r2SCAN meta-GGA gives Hf3GeCN (space group P-3m1) a real part of the relative permittivity at 633 nm of -3.7 and an absorptive part ε_2 of the complex permittivity for 633 nm light of 21. r2SCAN meta-GGA gives Ni5P2 (space group Ibam) a real part of the relative permittivity at 633 nm of -4.4 and an absorptive part ε_2 of the complex permittivity for 633 nm light of 20. r2SCAN meta-GGA gives Ba2Au2In3 (space group C2/m) a real part of the relative permittivity at 633 nm of -9.6 and an absorptive part ε_2 of the complex permittivity for 633 nm light of 17. r2SCAN meta-GGA gives MoFe5 (space group F-43m) a real part of the relative permittivity at 633 nm of -1.5 and an absorptive part ε_2 of the complex permittivity for 633 nm light of 32.